Simulation summary

With HSE06-D3(BJ)//r2SCAN+rVV10, we obtain for the reaction Cl* + H* → HCl(g) (recombinative desorption) at the two atoms of one dimer (Si-Cl and Si-H) on otherwise H-passivated 3C-SiC(001)-2×1 (surface cell area 1.52 nm²) (remark: r2SCAN+rVV10 missed its lab check on barriers; no saddle was found) a reaction barrier of 4.10 eV. Calculations on the etch step (*O)3Si(OH) + HF(g) + HF(g) → (*O)3SiF + HF(g) + H2O(g) (HF replacing OH, with a second HF as the proton's relay) on amorphous SiO2 with 2.1 OSiMe3 and 2.1 OH per nm² (at the Si that starts bonded to O at 1.60, O at 1.61, O at 1.62 and O at 1.65 Å, whose 1.62 Å bond breaks, 1.45 nm² cell) with r2SCAN+rVV10 (remark: this method missed its lab check on barriers; one patch of a glass that a learned potential made; one site of one small amorphous model) yield an E(TS) − E(adsorbed reactants) of 0.95 eV, a transition-state energy relative to the separated reactants of -0.23 eV, an activation energy of the reverse reaction starting from the adsorbed products of 1.03 eV and an overall barrier height (greatest energy of any state above any preceding one, desorption steps included) of 1.11 eV. Calculations on the etch step (*Ge)SiCl3 + *Ge-Cl → *Ge + *Ge + SiCl4(g) (SiCl4 leaving, with a neighbour's Cl; once the site has reacted with 2 Cl2) on Cl/Si0.5Ge0.5(100)-(2×1) at a coverage of one Cl on each dimer atom (at the Si that starts bonded to Cl at 2.07, Cl at 2.07, Cl at 2.08, Cl at 2.68 and Ge at 2.55 Å, whose 2.55 Å bond breaks, 1.22 nm² cell) with rev-vdW-DF2//r2SCAN+rVV10 (remark: r2SCAN+rVV10 missed its lab check on barriers; includes the strain of a crowded layer; one random arrangement of the alloy) yield an activation barrier of 0.18 eV and an overall barrier height (greatest energy of any state above any preceding one, desorption steps included) of 0.32 eV. Calculations on the reaction N-H* + Ta(NtBu)(NMe2)3 → N-Ta(NtBu)(NMe2)2* + HNMe2 (first ligand exchange) on β-Si3N4(0001) functionalized with 6.0 NH2 and 6.0 NH per square nanometer (1.50 nm² surface cell) with HSE06-D3(BJ)//r2SCAN+rVV10 (remark: r2SCAN+rVV10 missed its lab check on barriers) yield an E(TS) − E(adsorbed reactants) of 0.77 eV, a transition-state energy relative to the separated reactants of -0.21 eV, a reverse barrier height measured from the adsorbed product state of 0.64 eV and an overall kinetic barrier (largest E_later − E_earlier over all pairs of states, counting desorption) of 0.77 eV. Calculations on the reaction Al(CH3)3(g) → Al(CH3)2* + CH3* (dissociative adsorption; Al(CH3)2 goes to the Si rest atom and CH3 to the Si adatom) at an adatom and the nearest rest atom (bare Si and bare Si) on 2×2 adatom structure of clean Si(111) (surface cell area 1.54 nm²) with HSE06-D3(BJ)//r2SCAN+rVV10 (remark: r2SCAN+rVV10 missed its lab check on barriers) yield a surface reaction barrier from the adsorbed reactant, E_act of 0.18 eV, a transition-state energy relative to the separated reactants of -1.09 eV and a backward reaction barrier of 1.49 eV. With RPBE//r2SCAN+rVV10, we obtain for the etch step (*Ge)SiH2Cl + HF(g) → *GeH + SiH2ClF(g) (HF breaking the last Si-Ge back bond) on H-terminated Ge(111) (one H per surface Ge atom) (1.25 nm² supercell) (remark: r2SCAN+rVV10 missed its lab check on barriers) an E(TS) − E(adsorbed reactants) of 1.57 eV, a transition-state energy relative to the separated reactants of 1.52 eV and an activation energy of the reverse reaction starting from the adsorbed products of 2.46 eV. With RPBE//r2SCAN+rVV10, we obtain for the reaction OH* + tBuOH → OtBu* + H2O (surface group's replacement) on hydroxyl-covered (0001) face of hexagonal La2O3 with an areal density of 10.0 OH nm⁻² (surface cell area 1.20 nm²) (remark: not checked against measurements; no saddle was found; the barrier may be largely the molecule's release from another site; the product isn't quite the equation's) a surface reaction barrier from the adsorbed reactant, E_act of 0.89 eV. Calculations on the ligand transfer O* + CCl4 → O-CCl3* + Cl*, which hands Cl to a top W atom (originally bonded to 5 O) on clean monoclinic WO3(001) surface (surface unit cell of 1.08 nm²) with r2SCAN+rVV10 (remark: not checked against measurements; the saddle may be that of another motion) yield a forward activation barrier starting from the adsorbed reactant of 1.23 eV, a transition-state energy relative to the separated reactants of 0.66 eV, a backward reaction barrier of 1.56 eV and an overall barrier height, max(Ej − Ei) for state j after state i of 1.23 eV. Calculations on the ligand transfer Cl* + Ga(CH3)3 → CH3* + GaCl(CH3)2, which hands CH3 to a top Hf atom (originally bonded to 4 O and 3 Cl) on chlorinated (-111) facet of m-HfO2 carrying 9.2 Cl per square nanometre (surface unit cell of 1.31 nm²) with ωB97M-V//r2SCAN+rVV10 (remark: r2SCAN+rVV10 missed its lab check on barriers; a lower path may exist; includes the strain of a crowded layer; the saddle may be that of another motion) yield a forward activation barrier starting from the adsorbed reactant of 1.56 eV, a transition-state energy relative to the separated reactants of 1.02 eV and an overall barrier height with desorption, max(Ej − Ei) for state j after state i of 1.56 eV. With rev-vdW-DF2//r2SCAN+rVV10, we obtain for the etch step *NbF + *F → NbF2(g) (the Nb is an adatom, and takes F from the terrace) on F-covered Nb(110) (3.3 F atoms per nm² on the terrace) (surface unit cell of 1.23 nm²) (remark: not checked against measurements; a higher saddle may lie on the way) an activation energy Ea of 0.33 eV and an activation energy of the reverse reaction, measured from the adsorbed products of 0.76 eV. Calculations on the ligand transfer F* + Htfac → tfac* + HF (tfac = trifluoroacetylacetonate), which hands tfac to a top Zn atom (originally bonded to 4 F and 1 O) on fluorinated ZnO(10-10) in the wurtzite structure, 11.9×10¹⁴ F/cm² (surface unit cell of 1.34 nm²) with ωB97M-V//r2SCAN+rVV10 (remark: r2SCAN+rVV10 missed its lab check on barriers; a higher saddle may lie on the way; the barrier may be largely the molecule's release from another site; the surface is metastable, as it has a lower form) yield a forward activation barrier starting from the adsorbed reactant of 0.54 eV, a transition-state energy relative to the separated reactants of -0.50 eV, an activation energy of the reverse reaction, measured from the adsorbed products of 0.23 eV and an overall barrier height with desorption, max(Ej − Ei) for state j after state i of 0.56 eV. With ωB97M-V//r2SCAN+rVV10, we obtain for the ligand transfer F* + AlCl(CH3)2 → CH3* + AlFCl(CH3), which hands CH3 to a top Ga atom (originally bonded to 3 N and 3 F) on GaN (0001) slab carrying 0.75 F per top Ga (surface unit cell of 1.40 nm²) (remark: r2SCAN+rVV10 missed its lab check on barriers; a barrierless path may exist; a bond has opened before the start, over an unknown barrier; other bonds change too; the polar slab has an unscreened field) a forward activation barrier starting from the adsorbed reactant of 0.13 eV and an overall barrier height with desorption, max(Ej − Ei) for state j after state i of 3.60 eV. Calculations on the reaction O-H* + O-TiBr3* → (O)2TiBr2* + HBr (later ligand exchange; following O-H* + TiBr4 → O-TiBr3* + HBr; the grafted Ti is bonded to one O and one OH of the surface) on hydroxylated anatase TiO2(001) with 4.7 terminal OH/nm² (surface cell area 1.28 nm²) with rev-vdW-DF2//r2SCAN+rVV10 (remark: r2SCAN+rVV10 missed its lab check on barriers) yield a reaction barrier of 0.42 eV and a reverse reaction barrier relative to the adsorbed product state of 0.30 eV. With r2SCAN+rVV10, we obtain for the reaction CH3* + H* → CH4(g) (recombinative desorption) at two bonded surface atoms (Al-CH3 and As-H) on AlAs(110) slab, otherwise clean (1.36 nm² surface cell) (remark: this method missed its lab check on barriers; a higher saddle may lie on the way) an energy barrier of 1.33 eV and a reverse barrier height measured from the adsorbed product state of 1.47 eV. Calculations on the reaction NH3(g) → NH2* + H* (dissociative adsorption; NH2 goes to the In atom and H to the N atom) at two bonded surface atoms (bare In and bare N) on unpassivated clean InN(11-20) surface (surface cell area 1.40 nm²) with RPBE//r2SCAN+rVV10 (remark: r2SCAN+rVV10 missed its lab check on barriers) yield a surface reaction barrier from the adsorbed reactant, E_act of 1.14 eV, a transition-state energy relative to the separated reactants of 0.23 eV and a backward reaction barrier of 1.03 eV. Calculations on the reaction O-H* + O-Ga(OH)2* → (O)2Ga(OH)* + H2O (condensation; following O-H* + GaMe3 → O-GaMe2* + CH4 and then O-GaMe2* + H2O → O-GaMe(OH)* + CH4 and then O-GaMe(OH)* + H2O → O-Ga(OH)2* + CH4; the grafted Ga is bonded to one O and one OH of the surface) on hydroxylated α-Al2O3(0001) surface bearing 15.3 bridging OH per nm² (1.37 nm² surface cell) with RPBE//r2SCAN+rVV10 (remark: not checked against measurements) yield an energy barrier of 0.87 eV and a reverse barrier height measured from the adsorbed product state of 0.53 eV. Calculations on the reaction AsH2* → AsH* + H* (decomposition of an adsorbed fragment; the group's H moves to a surface P atom that is three or more bonds from its site, and its As atom bonds to a surface P atom that is three or more bonds from its site) at two bonded surface atoms (Ga-AsH2 and P-H) on otherwise clean GaP(110) (1.25 nm² cell) with rev-vdW-DF2//r2SCAN+rVV10 (remark: r2SCAN+rVV10 missed its lab check on barriers; the saddle may be that of another motion) yield an energy barrier of 1.35 eV and a ΔE‡_rev of 0.09 eV. With PBE0-D3(BJ) on r2SCAN+rVV10 geometries, we obtain for the reaction Mg-O + HF → Mg-F + H-O of one molecule with one Mg-O bond in MgAl2O4 with an amorphous structure (bond with the minimum transition-state energy among those sampled) (remark: barely checked against measurements; a learned potential made the glass; probably about 0.2 eV too low, to judge by coupled cluster on molecules; the search is unsure in glasses with a metal; the molecule may have easier ways to react; the attacked bond doesn't fully break; includes the molecule's move from another atom, where it may react more easily) a transition-state energy above the molecule's lowest state beside the bond of 0.12 eV. Calculations on the etch step CH3F(g) → CH3 (on 1 Zr) + F (on 1 Zr) (CH3F breaking its C-F bond) on ZrN (100) surface, no adsorbates (surface unit cell of 1.36 nm²) with RPBE//r2SCAN+rVV10 (remark: not checked against measurements) yield a forward activation barrier starting from the adsorbed reactant of 0.41 eV, a transition-state energy relative to the separated reactants of 0.43 eV and a backward reaction barrier of 3.11 eV. Calculations on the reaction Ga-O + NH3 → Ga-NH2 + H-O of one molecule with one Ga-O bond in Ga2O3 with an amorphous structure (for one representative 1.84 Å Ga–O bond, attacked Ga coordinated by 4 O, leaving O by 3 Ga, at 114° and 114° to the breaking bond) with PBE0-D3(BJ) on r2SCAN+rVV10 geometries (remark: barely checked against measurements; a learned potential made the glass; other bonds change too; probably about 0.2 eV too low, to judge by coupled cluster on molecules; the search is unsure in glasses with a metal; includes the molecule's move from another atom, where it may react more easily; the attacked bond doesn't fully break) yield a transition-state energy above the molecule's lowest state beside the bond of 2.07 eV.